Calculations on Pm-3m Sr3BiN(100) on Pnma Ba3GeO(010), fit 2 with r2SCAN+rVV10 with HSE06 band edges yield a VBO (film relative to the substrate) of -0.388 eV and a CBO (film relative to the substrate) of -0.243 eV.
Calculations on R-3m KPrS2(0001) on P63/mmc MoS2(0001) with r2SCAN+rVV10 yield a work of separation W_sep of 0.253 J m-2, a minimum interfacial distance of 3.23 Å and an interface dipole barrier of -2.02 eV.
With r2SCAN+rVV10, we obtain for the body-centered cubic Li (111)/tetragonal Ta2Ni (110) interface a work of separation W_sep of 2.54 J m-2, a minimum interfacial distance of 2.75 Å and a work function difference (film minus the substrate) of -1.05 eV.
Calculations on Pm-3m K3OI(100) on R-3c Al2O3(11-23) with r2SCAN+rVV10 with HSE06 band edges yield a VBO (film relative to the substrate) of 1.85 eV and a CBO (film relative to the substrate) of -3.99 eV.